{"compound": "olivine-type Mg2SnS4", "method": "Boltzmann equation in r2SCAN", "off-diagonal fraction κ_OD/κ_L at 300 K (BTE, r2SCAN) [%]": 10.58, "κ_L,max/κ_L,min at 300 K (r2SCAN, BTE)": 1.83, "smallest eigenvalue of the κ_L tensor at 300 K (r2SCAN-BTE) [W m⁻¹ K⁻¹]": 1.92, "mean relative spectral width of the phonon modes at 300 K from Boltzmann transport theory at the r²SCAN level [%]": 2.22, "average lattice thermal conductivity at 300 K (r2SCAN) [W m⁻¹ K⁻¹]": 2.76}
{"compound": "orthorhombic Bi1 O4 Sc1", "space_group": "Cmmm, no. 65", "method": "r2SCAN", "V/N [Å3/atom]": 13}